Calculated properties

With PBEsol, we obtain for Cu2InAlO4 (C2/m) (-0.5% biaxial strain in the (010) plane) a volume of 11.7 A^3/atom. With PET-OMat-S (machine-learned potential), we obtain for In$_2$AlGaSb$_4$ (Pm) a bulk modulus K of 41 GPa.